α-cristobalite-type SiO2(101) with 4.9 CH3/nm² attached to surface silicon atoms, Xe atom (in FXe; bonded to F, and to C of the surface) of reacted XeF2 (split into CH3FXe (with CH3 from the slab, with no bond to the surface) and F (on Si)), adsorbed at an areal density of 0.61/nm² | HSE06 ΔSCF on r²SCAN+rVV10 geometries (remark: its lab check passed, but had no case like this; other products may be lower) | core-level Xe 3d5/2 binding energy (from the vacuum level of the adsorbate-free surface, calibrated to one measured line): 676.87 eV
amorphous InGaZnO4 (cooled at 3 K/ps), O atom (bonded to 1 In and 2 Ga; 2.52 Å from the defect) at interstitial H (charge -1; as H on metal; nearest metals Zn at 1.8 Å, In at 2.0 Å, In at 2.4 Å, Ga at 2.7 Å and Ga at 2.7 Å) | DFT (r2SCAN) (remark: such values missed their lab check; a learned potential made the glass; usually not the lowest form at this charge) | quadrupole coupling C_Q of ¹⁷O: 3.71 MHz | field-gradient asymmetry η: 0.39
otherwise clean Si(001)-2×1, strained by −1.5% in its plane, reaction GeH3* → GeH2* + H* (decomposition of an adsorbed fragment; the group's H moves to a surface Si atom that is three or more bonds from its site, and its Ge atom bonds to a surface Si atom that is bonded to its site) at the two atoms of one dimer (Si-GeH3 and Si-H), 2.29 nm² cell | RPBE//r²SCAN+rVV10 (remark: not checked against measurements; a bare dimer is flat rather than buckled in some state) | reaction energy (to the product, at the best site found): -0.32 eV
the gas-phase reaction SiCl2(OMe2) → SiCl2 + Me2O | ωB97M(2)//PBE0-D3(BJ) (remark: not checked against measurements) | bond dissociation enthalpy at 298 K: 65.8 kJ/mol
Ru(CH3NC(CH3)NCH2) adsorbed on Ru/Si-terminated CsCl-type RuSi(110) | optB88-vdW//rev-vdW-DF2 (remark: the same calculation in rev-vdW-DF2 missed its lab check) | formation energy (against Ru(s), CH4(g), NH3(g) and H2(g)): 4.84 eV
CoCl2 (10-14) surface, reaction Co(C2H5)* + Cl* → Co vacancy + CoCl(C2H5)(g) at a top Co atom (originally bonded to 5 Cl), 1.49 nm² slab cell | HSE06-D3(BJ)//r²SCAN+rVV10 (remark: not checked against measurements; another spin state is close in energy; its electronic state is in doubt) | desorption energy of the etch product: 1.73 eV
CaTl3 (space group Pm-3m), r2SCAN structure | HSE06 + Boltzmann transport with a constant relaxation time (remark: the same calculation in r2SCAN missed its lab check on Hall coefficients for a constant mean free path) | ordinary weak-field Hall coefficient at 295 K (negative if electron-like): -1.14 ×10⁻¹⁰ m³/C
BN (space group No. 216), P_i center, q = +1, n_def = 1 × 10²⁰ cm⁻³, no scattering by free carriers | HSE06 (partly with r²SCAN force constants) + T-matrix and Boltzmann transport (remark: the same calculation in r2SCAN missed its lab check on dopants that give free carriers; the defect's scattering is probably a little low) | mean phonon-defect scattering rate (3 THz): 5.0 ns⁻¹ | mean phonon-defect scattering rate (4 THz): 27 ns⁻¹ | mean phonon-defect scattering rate (6 THz): 410 ns⁻¹ | mean phonon-defect scattering rate (8 THz): 150 ns⁻¹ | mean phonon-defect scattering rate (12 THz): 220 ns⁻¹ | mean phonon-defect scattering rate (16 THz): 210 ns⁻¹
intergranular diffusion of S along the Σ5 (210)[001] symmetrical tilt boundary in fcc Ag | RPBE (remark: the same calculation in r2SCAN missed its lab check) | energy of the substitutional S above the most stable state of S there: 0.00 eV | energy of the S interstitial or interstitialcy above the most stable state of S there: 0.16 eV
the reaction SiCl2* → SiCl* + Cl* on Mo(110) precovered with 14.3 Si per nm², 1.12 nm² cell | rev-vdW-DF2 (remark: this method missed its lab check on clean surfaces' barriers) | reverse activation barrier from the separately adsorbed products: 0.80 eV | energy of the transition state relative to the gas-phase reactant: -1.24 eV | energy of the transition state less that on the clean surface, both relative to the gas: 1.82 eV
the gas-phase abstraction SiHCl3 + H → SiCl3 + H2 | transition-state theory with Eckart tunneling on r²SCAN-D4//ωB97X-D3(BJ) | log10 of the rate constant in cm³ molecule⁻¹ s⁻¹ (100 °C, high-pressure limit): -9.3 | log10 of the rate constant in cm³ molecule⁻¹ s⁻¹ (200 °C, high-pressure limit): -9.5 | log10 of the rate constant in cm³ molecule⁻¹ s⁻¹ (300 °C, high-pressure limit): -9.6 | log10 of the rate constant in cm³ molecule⁻¹ s⁻¹ (400 °C, high-pressure limit): -9.6
free-standing (101) slab of nonpolar orthorhombic (Pbcn) Hf0.5Zr0.5O2 with 8 cation layers, indexed with a = 4.9 Å, b = 5.7 Å, c = 5.2 Å, alternating Hf/Zr layers, no adsorbates | r²SCAN+rVV10 (remark: not checked against measurements; it may have no barrier to the lower form; only metastable) | spacing between cation layers 7 and 8 (counted from the face with the higher vacuum level): 1.197 Å
amorphous HfO2 with 6.7 OH per nm², reaction O-H* + Hf(NMe2)4 → O-Hf(NMe2)3* + HNMe2 (Hf(NMe2)4 = tetrakis(dimethylamido)hafnium) at a full inhibitor layer of pyrrole (bound by pyrrole + OH* → C4H4N* + H2O; 3.3 per nm²), less one molecule per cell,, 1.19 nm² cell, gas at 10 Pa | transition-state theory on r²SCAN+rVV10 (remark: not checked against measurements; from a constrained structure, not a true saddle; one patch of a glass that a learned potential made; the top may be a constrained point on the way into the layer; with estimated vibrations) | Arrhenius activation energy of the reaction from the adsorbed state (250 °C): 0.23 eV | log10 of the prefactor of the reaction from the adsorbed state in s⁻¹ (250 °C): 7.5 | log10 of the rate constant of the reaction from the adsorbed state in s⁻¹ (250 °C): 5.3 | log10 of the reverse rate constant in s⁻¹ (250 °C): -0.3 | log10 of the reaction probability per collision (250 °C): -3.4
amorphous In-Ga-Zn oxide (In:Ga:Zn = 5:1:3), O atom (bonded to 2 In and 1 Ga; 2.96 Å from the defect) at an O vacancy holding two H (charge +2; as one H on metal and a hydroxyl; the missing O was bonded to 3 In and 1 Zn; nearest metals In at 2.1 Å, In at 2.1 Å, In at 2.6 Å, Zn at 2.7 Å and In at 3.6 Å) | LAK on r²SCAN geometries (remark: such values missed their lab check; a learned potential made the glass; includes a lasting rearrangement of the glass) | quadrupole coupling C_Q of ¹⁷O: 3.99 MHz
I scission step SiI3OC(CH3)(CHC(CH3)(O))* → SiI2OC(CH3)(CHC(CH3)(O))* + I* on the Si termination of NiSi2(111) | optB88-vdW//rev-vdW-DF2 (remark: the same calculation in rev-vdW-DF2 missed its lab check; a lower, chelated state may have been missed) | activation barrier from the adsorbed reactant: 0.48 eV
the aqueous equilibrium [Si(C6H5O2)(OH)3] ⇌ [Si(C6H4O2)(OH)3]⁻ + H⁺, ligand, in any protonation state: catecholate | DLPNO-CCSD(T)/CBS//B3LYP-D4 plus ωB97M-V/SMD solvation with no outer waters and a literature proton hydration energy (remark: the same calculation in ωB97M-V/SMD missed its lab check; the method's mean absolute error on like measurements is 4.4 log units) | pKa at 25 °C: 5.0
gaseous InF3(NCMe), name: (acetonitrile)trifluoroindium | B2GP-PLYP-D3(BJ)//ωB97X-D3(BJ) (remark: not checked against measurements; an electronic state is unsure) | vertical ionization energy: 12.97 eV
zinc-blende ZnSe, Li_i center | r²SCAN with HSE06 band edges + a hydrogenic model with r²SCAN's band mass (remark: a lower state may be missing; the host's gap may be too narrow) | transition level above valence band (+1/0): 2.40 eV | transition level below conduction band (+1/0): 0.02 eV [experiment: ZnSe (F-43m): defect level below the conduction band = 21 meV (for Li, donor, interstitial), defect level below the conduction band = 21 meV (for Li, donor, interstitial Li)]
short-circuited Ag(001)/PbTiO3(001)/Ag(001) capacitor with a tetragonal P4mm film, 17 cation planes thick, ending in PbO, fcc Ag strained to fit the film, abrupt single-domain model, planes counted from the interface that the polarization points away from | r²SCAN+rVV10 (remark: not checked against measurements; the electrode is strained by up to 5.0%) | mean cation Bader charge in cation plane 13: 1.44 e | mean cation Bader charge in cation plane 14: 2.31 e | mean cation Bader charge in cation plane 15: 1.43 e | mean cation Bader charge in cation plane 16: 2.30 e | mean cation Bader charge in cation plane 17: 1.14 e
HF2⁻-induced cleavage in water of the Si-Si bond in the Si(OH)-Si dimer of a silicon cluster model (a nine-atom Si(100) cage plus H caps), 3 added explicit waters, c(etchant) = 1 mol/L, along the associative path | LC-ωPBE-D3(BJ)/SMD//B3LYP-D4 (remark: this method missed its lab check; the change with temperature is unreliable) | log10 of the Eyring rate per bond in s⁻¹ (80 °C, 1 mol/L of etchant): 1.7
dissociative (e,2e) reaction of gas-phase PS2 leading to neutral PS and the S⁺ ion | B2GP-PLYP-D3(BJ)//ωB97X-D3(BJ) (remark: not checked against measurements) | thermochemical threshold energy at 0 K: 13.41 eV
a-GaZnO (Ga:Zn = 1:1), O atom (bonded to 2 Ga and 1 Zn; 3.44 Å from the defect) at an O vacancy holding one H (charge +1; as H on metal; the missing O was bonded to 2 Ga and 1 Zn; nearest metals Zn at 1.9 Å, Ga at 2.1 Å, Ga at 2.2 Å, Ga at 3.2 Å and Zn at 3.2 Å) | DFT (r2SCAN) (remark: such values missed their lab check; a learned potential made the glass) | quadrupole coupling C_Q of ¹⁷O: 6.06 MHz | field-gradient asymmetry η: 0.40
rutile GeO2, interstitial Cl (Cl_i) diffusion, path: the lowest for long-range travel along one line, charge +1 | DFT (r2SCAN) (remark: a rival form or path lies close; not checked against measurements) | migration volume (positive if pressure raises the barrier): -2.6 Å³ | slope of the migration barrier with tensile biaxial strain in the (001) plane: 129 meV/% | slope of the migration barrier with tensile strain under uniaxial stress along [100] (minimum over orientations): -8 meV/% | slope of the migration barrier with tensile strain under uniaxial stress along [100] (maximum over orientations): 76 meV/%
CH2NH/MoSi2(10-11) (hexagonal phase, Si termination) | RPBE//rev-vdW-DF2 (remark: the same calculation in rev-vdW-DF2 missed its lab check on binding energies) | harmonic free energy of adsorption at 10 Pa (200 °C): 0.07 eV | harmonic free energy of adsorption at 10 Pa (300 °C): 0.35 eV | harmonic free energy of adsorption at 10 Pa (400 °C): 0.63 eV